{"compound": "HfSiO4", "space_group": "I41/amd", "system": "Hf-site Mn, charge -1, spin 2, about C2v symmetry, nucleus: Mn with 6 O at 1.97 to 2.22 Å, part of the defect and with the most spin", "method": "r2SCAN on HSE06 geometries", "remark": "not checked against measurements", "e²Qq/h (⁵⁵Mn) [MHz]": 51.8}
{"compound": "anatase (TiO2)", "system": "Ti-site Mn, charge +1, spin 2, about Cs symmetry, nucleus: Mn with 6 O at 1.84 to 1.94 Å, part of the defect and with the most spin", "method": "HSE06 hybrid DFT", "remark": "not checked against measurements; a lower, rearranged state exists; a state with opposed spins is lower; the ground state is unsure", "e²Qq/h (⁵⁵Mn) [MHz]": 11.2, "nuclear quadrupole coupling asymmetry η": 0.48}
{"compound": "wurtzite GaN", "space_group": "P63mc", "system": "Ga-site Mn complexed with N-site F, charge -1, spin 5/2, about C1 symmetry, nucleus: Mn with 3 N at 2.04 to 2.09 Å and 1 F at 2.09 Å, part of the defect and with the most spin", "method": "PBEsol on HSE06 geometries", "remark": "not checked against measurements", "e²Qq/h (⁵⁵Mn) [MHz]": 58.5}
{"compound": "C-type Y2O3", "system": "Y-site Mn, charge +1, spin 3/2, on the Y site with 6 O at a mean 2.28 Å, about S6 symmetry, nucleus: Mn with 6 O at 1.99 to 2.00 Å, part of the defect and with the most spin", "method": "r2SCAN on HSE06 geometries", "remark": "not checked against measurements", "e²Qq/h (⁵⁵Mn) [MHz]": 11.8}